First-principles data

Crystal, Space group, Case, Method, Remark, Result
C₄H₅NO₄S, P1̄, "+2% biaxial strain in (100), no Poisson relaxation", r2SCAN+rVV10, -, calculated minimum vertical band gap 4.052 eV
Ni₃Fe, Pmmn, (001) plane strained biaxially by -3%, DFT-r2SCAN, -, calculated band gap 0.00 eV
Cr3Se4, P-1, +1.5% biaxial strain in the (001) plane, HISS, -, magnetization M 0.00 Bohr magnetons per atom
HgAl₂Po₄, I4̄, (001) plane strained biaxially by +1%, DFT-HSE06, -, out-of-plane strain normal to (001) -1.168 %
Mg₃Cd₂Zn₃O₈, Cm, external pressure of 12 GPa, DFT-PBEsol, doubtful, harmonic average of the effective mass of holes over crystal directions 0.842 m_e
C₅H₉NO₆S, P1̄, "[001] axis strained by +3%, remaining dimensions unchanged", DFT (LDA), doubtful, harmonic average of the effective mass of holes over crystal directions 6.734 m_e
Sn6S5, C2/m, -, revTPSS, -, cell volume per atom 23.8 A^3/atom
CaSe, P6₃/mmc, -, TM, -, cell volume per atom 26.2 A^3/atom
Au₂Ag₄Sn₃, P1̄, -, PET-OMAD-S (machine-learned potential), -, cell volume per atom 19.6 A^3/atom
C2H9N4O4P, Cc, -, HSE06+D3, -, calculated minimum vertical band gap 6.595 eV
CrH₃, Pm3̄m, -, DFT-HSE06, -, density of states within about 0.2 eV of the Fermi energy 0.086 states/eV per atom; electron spin polarization in an energy window around E_F -47.81 %; largest local magnetic moment (spin contribution) 2.989 Bohr magnetons
Ti₆AlInN₂, P4/mmm, -, DFT-r2SCAN, -, spectral reflectance at 589 nm 52.77 %; index of refraction n for 589 nm light 4.321; k (589 nm) 2.878; index of refraction n for 193 nm light 1.500; k (193 nm) 2.465